Simulation summary

Compound, Case, Theory, Remark, Result
(101) surface of α-cristobalite SiO2 with 4.9 Q³ silanols/nm², "band of the bend of OH bonded to Si (one mode per cell) at the reacting site after the step O-H* + Hf(NEt2)4 → O-Hf(NEt2)3* + HNEt2, 1.6 nm² cell", rev-vdW-DF2, not checked against measurements; the product may have lower forms, surface-normal component of the infrared intensity per cell 18 km/mol
monoclinic HfO2(-111) after fluorination to a coverage of 18.3 F/nm², "one impact of a neutral 50 eV Ar atom, incident along the normal, aimed at a point 0.1 Å from the highest Hf atom, on a line that passes 0.54 Å from F 1.8 Å above the top and 0.10 Å from Hf at the top, slab at 0 K, at the moment of the greatest force on the projectile", RPBE on r²SCAN geometries, "not checked against measurements; one trajectory, not a mean", PE vs. resting slab + distant projectile 17.16 eV